Calculated properties

AsKMg(11-20) surface in #186, 6.7 Å thick film by revTPSS (remark: doubtful: it includes the strain energy of another functional's geometry) → surface energy 0.43 J/m²
LiCr3O8 in Pnnm, neutral O vacancy (site 1 of 3), 48-atom cell by HSE (remark: not the ground state; doubtful) → calculated widest gap near the Fermi level 1.897 eV
TaNbC in P3m1, (11-20) surface, 6.2 Å film by GGA-PBEsol → density of states within about 0.2 eV of the Fermi level 0.922 states/eV per atom
alpha-Cr(0 0 1) surface, 5.6 Å thick film by GGA-PBEsol (remark: doubtful) → density of states within about 0.2 eV of the Fermi level 1.494 states/eV per atom
HfSTe in #156, antimony substitutional on tellurium, substitution level 1/9 by PBE+D3(BJ) → lattice constant a 3.717 Å, lattice constant c 6.270 Å, mean distance from the doped site to its 3 nearest neighbours 2.936 Å, change in volume per atom -0.649 %
H4HfTi(11-20) surface in #166, 6.6 Å thick film by PET-MAD-S 1.6 (machine-learned potential) → surface energy 1.73 J/m²
Ge3O8Si in #12, neutral germanium vacancy (site 2 of 2), 36-atom supercell, elemental reference states by GGA-PBEsol → formation energy 11.38 eV
orthorhombic PtSi(0 0 1) surface, 12.0 Å thick film by GGA-PBEsol → density of states within about 0.2 eV of the Fermi level 0.303 states/eV per atom
CInNbSc in #186 by r²SCAN → density of states within about 0.4 eV of the Fermi level 0.331 states/eV per atom
SnCSi6 in R3m by GGA-PBEsol → formation energy 0.27 eV per atom
Pt3Se4Te2 in #164, neutral platinum vacancy (next to 3 Se and 3 Te), 36-atom supercell, elemental reference states by PBE+D3(BJ) → formation energy 2.03 eV
CoCu5(0 0 1) surface in #10, 12.4 Å thick film by RPBE → density of states within about 0.2 eV of the Fermi level 0.694 states/eV per atom, spin polarisation near the Fermi level -51.54 %, largest spin moment on one atom 1.452 μB